crystal	space group	system	method	computed band-gap energy [eV]
L12 TiPd₃	-	+1.5% biaxial (111) strain at constant perpendicular cell length	HISS	0.00
cubic CrC	Fm3̄m	(110)-plane biaxial strain: -1.6%	HSE06	0.00
tetragonal Ag₅Al	P4/mmm	+1.5% strain along [100], no Poisson relaxation	r2SCAN	0.00
tetragonal ZnAg₂SiTe₄	I4̄2m	-	PBEsol0	1.48